Simulation summary

- amorphous Ta2O5 surface with OH at an areal density of 4.7 nm⁻², N atom (in C7H12NOZr; bonded to 2 C and Zr) of the adsorbed product of the step O-Zr(C5H5)(NMe2)2* + H2O → O-Zr(C5H5)(NMe2)(OH)* + HNMe2 (earlier: ZrCp(NMe2)3 binds at O-H and loses NMe2 as HNMe2), coverage 0.79 per nm²: PBEsol ΔSCF on r2SCAN+rVV10 geometries (remark: not checked against measurements; one small patch, and a learned potential made the glass; the surface is metastable, as it has a lower form; the product may have lower forms) core-level N 1s binding-energy shift (relative to N bonded to 2 C and Zr in gaseous ZrCp(NMe2)3, a mean over 3 such atoms) -0.21 eV
- SiO2(101) (α-cristobalite, single SiOH: 4.9 nm⁻²), N atom (in C4H13N2OV; bonded to 2 C and V; one of 2 alike) of the adsorbed product of the step O-V(NMe2)3* + H2O → O-V(NMe2)2(OH)* + HNMe2 (earlier: V(NMe2)4 binds at O-H and loses NMe2 as HNMe2), coverage 0.61 per nm²: PBEsol ΔSCF on r2SCAN+rVV10 geometries (remark: not checked against measurements; the product may have lower forms) core-level N 1s binding-energy shift (relative to N bonded to 3 H in gaseous NH3) -1.29 eV
- clean W(110) surface, N atom (in C12H30MoN4; bonded to 2 C and Mo, and to W of the surface) of reacted Mo(NtBu)2(NMe2)2 (split into C10H24MoN3 (on W) and C2H6N (on W)), coverage 0.67 per nm²: PBEsol ΔSCF on r2SCAN+rVV10 geometries (remark: not checked against measurements; other products may be lower) core-level N 1s binding-energy shift (relative to N bonded to 2 C and Mo in gaseous Mo(NtBu)2(NMe2)2, after adding the adsorbate-free surface's work function) -0.05 eV
- fluorinated monoclinic HfO2(-111), with 18.3 F per nm², N atom (bonded to 2 C and Ta, and to Hf of the surface; N-C 1.49 Å, N-Ta 2.08 Å, N-surface Hf 2.36 Å) of intact adsorbed Ta(NMe2)5, coverage 0.76 per nm²: r2SCAN ΔSCF on r2SCAN+rVV10 geometries (remark: not checked against measurements; the surface is metastable, as it has a lower form; a bond of the surface opens) core-level N 1s binding-energy shift (relative to N bonded to 2 C and Ta in gaseous Ta(NMe2)5, a mean over 5 such atoms) 3.46 eV, initial-state part of the N 1s shift (relative to N bonded to 2 C and Ta in gaseous Ta(NMe2)5, a mean over 5 such atoms) 4.33 eV, final-state (screening) part of the N 1s shift (relative to N bonded to 2 C and Ta in gaseous Ta(NMe2)5, a mean over 5 such atoms) -0.87 eV
- Si3N4 on polar GaN surfaces, N atom (bonded to 2 Si at 1.63 to 1.65 Å with an angle of 118°; 2.8 Å from the defect's centre; 3.5 Å into the amorphous Si3N4 from the interface at the Ga face (0001) of GaN) at an N vacancy (charge 0; spin moment 1 μB; 5.1 Å into the amorphous Si3N4 from the interface at the Ga face (0001) of GaN) in a stack: PBEsol ΔSCF on HSE06 geometries (remark: atoms' shifts narrowly missed their lab check; one small model of the interface; the mean of any spin-split line; includes a wider rearrangement of the stack; atoms move off their sites; a lower structure may be missing; includes this model's interface dipole) core-level N 1s binding-energy shift (relative to the mean line inside the GaN without the defect) -1.78 eV
- SiO2/Si3N4, N atom (bonded to 1 H at 1.03 Å and 3 Si at 1.81 to 2.06 Å; 4.8 Å from the defect's centre; 3.2 Å into the amorphous Si3N4 from the other interface) at an N vacancy (charge +1; 5.8 Å into the amorphous Si3N4 from the interface) in a stack: r2SCAN ΔSCF on HSE06 geometries (remark: atoms' shifts narrowly missed their lab check; one small model of the interface; atoms move off their sites; a lower structure may be missing) core-level N 1s binding-energy shift (relative to the mean line inside the amorphous Si3N4 without the defect) 2.50 eV
- Mo(110) with one threefold-site O atom per two top-layer Mo atoms (2×1 periodicity), N atom (in C9H24N3Zr; bonded to 2 C and Zr, and to 2 Mo of the surface) of reacted Zr(NEtMe)4 (split into C9H24N3Zr (on Mo and O) and C3H8N (on Mo)), coverage 0.55 per nm²: RPBE ΔSCF on r2SCAN+rVV10 geometries (remark: not checked against measurements; other products may be lower) core-level N 1s binding-energy shift (relative to N bonded to 2 C and Zr in gaseous Zr(NEtMe)4, after adding the adsorbate-free surface's work function) 0.87 eV
- bare AlN(10-10), N atom (in H7NSi3; bonded to 3 Si) of reacted trisilylamine (split into H7NSi3 (on N) and 2 × H (on Al)), coverage 1.08 per nm²: HSE06 ΔSCF on r2SCAN+rVV10 geometries (remark: not checked against measurements; other products may be lower) core-level N 1s binding-energy shift (relative to N bonded to 3 Si in gaseous SiH3(NSi2H6)) -0.85 eV
- clean Si0.5Ge0.5(100)-p(2×2) with buckled dimers, N atom (in C2H6N; bonded to 2 C, and to Si of the surface) of reacted Sn(NMe2)4 (split into C6H18N3Sn (on Ge and Si) and C2H6N (on Si)), coverage 0.82 per nm²: PBEsol ΔSCF on r2SCAN+rVV10 geometries (remark: not checked against measurements; one random arrangement of the alloy; other products may be lower) core-level N 1s binding-energy shift (relative to N bonded to 2 C and Sn in gaseous Sn(NMe2)4) -0.26 eV
- bare (0001) β-Si3N4, N atom (in C8H19N2Si; bonded to C and Si, and to Si of the surface; N-C 1.49 Å, N-Si 1.75 Å, N-surface Si 1.71 Å) of reacted SiH2(NHtBu)2 (split into C8H19N2Si (on N and Si), H (on Si) and 2 × H (on N)), coverage 0.67 per nm²: HSE06 ΔSCF on r2SCAN+rVV10 geometries (remark: not checked against measurements; the surface is metastable, as it has a lower form; other products may be lower) core-level N 1s binding-energy shift (relative to N bonded to H, C and Si in gaseous SiH2(NHtBu)2) -0.51 eV
- adsorbate-free cubic-phase TaN(100) with structural distortion, N atom (bonded to H and 2 C, and to Ta of the surface) of intact adsorbed HNMe2, coverage 0.65 per nm²: r2SCAN ΔSCF on r2SCAN+rVV10 geometries (remark: not checked against measurements; the thin slab distorts; the surface is metastable, as it has a lower form; the slab is probably too thin, so it may be 0.4 eV off) core-level N 1s binding-energy shift (relative to N bonded to H and 2 C in gaseous HNMe2, after adding the adsorbate-free surface's work function) -0.39 eV, initial-state part of the N 1s shift (relative to N bonded to H and 2 C in gaseous HNMe2, after adding the adsorbate-free surface's work function) 2.29 eV, final-state (screening) part of the N 1s shift (relative to N bonded to H and 2 C in gaseous HNMe2, after adding the adsorbate-free surface's work function) -2.68 eV
- amorphous InGaZnO4 surface with OH at an areal density of 6.9 nm⁻², N atom (in C10H31N5Ta; bonded to 2 C and Ta; one of 3 alike) of reacted Ta(NMe2)5 (turned into C10H31N5Ta (with H from the slab, on Ga and O)), coverage 0.86 per nm²: PBEsol ΔSCF on r2SCAN+rVV10 geometries (remark: not checked against measurements; one small patch, and a learned potential made the glass; the surface is metastable, as it has a lower form; other products may be lower) core-level N 1s binding-energy shift (relative to N bonded to 2 C and Ta in gaseous Ta(NMe2)5, a mean over 5 such atoms) 0.02 eV
- clean Cu(111) surface, N atom (bonded to 2 C and Hf, and to Cu of the surface; one of 3 alike) of intact adsorbed HfCp(NMe2)3, coverage 0.67 per nm²: PBEsol ΔSCF on r2SCAN+rVV10 geometries (remark: not checked against measurements) core-level N 1s binding-energy shift (relative to N bonded to 2 C and Hf in gaseous HfCp(NMe2)3, a mean over 3 such atoms, after adding the adsorbate-free surface's work function) 0.52 eV
- HfO2/GaN(0001), N atom (bonded to 1 O at 1.48 Å and 3 Ga at 1.95 to 1.99 Å; 0.0 Å from the defect's centre; 0.9 Å into the GaN from the interface at the N face (000-1) of GaN) at an N dangling bond (backed by three Ga) (charge +1; 0.9 Å into the GaN from the interface at the N face (000-1) of GaN) in a stack: r2SCAN ΔSCF on HSE06 geometries (remark: atoms' shifts narrowly missed their lab check; one small model of the interface; the defect has rebonded away from its first site) core-level N 1s binding-energy shift (relative to the same atom without the defect) 1.35 eV
- bare Ge(100) in the p(2×2) buckled-dimer reconstruction, N atom (in C6H18HfN3; bonded to 2 C and Hf) of the adsorbed product of the step Hf(NMe2)3* → Hf(NMe2)2* + NMe2* (earlier: Hf(NMe2)4 dissociates at its bond to NMe2), coverage 0.78 per nm²: PBEsol ΔSCF on r2SCAN+rVV10 geometries (remark: not checked against measurements; the product may have lower forms; less sure, as electrons probably drifted into a level that the hole pulls down) core-level N 1s binding-energy shift (relative to N bonded to 2 C and Hf in gaseous Hf(NMe2)4) 0.42 eV
- hydroxylated m-ZrO2(001) slab with 7.5 bridge-bonded OH per nm² of surface, N atom (in C9H24N3Zr; bonded to 2 C and Zr; one of 2 alike) of the adsorbed product of the step O-H* + Zr(NEtMe)4 → O-Zr(NEtMe)3* + HNEtMe, coverage 0.93 per nm²: PBEsol ΔSCF on r2SCAN+rVV10 geometries (remark: not checked against measurements; the product may have lower forms) core-level N 1s binding-energy shift (relative to N bonded to 2 C and Zr in gaseous Zr(NEtMe)4) -0.38 eV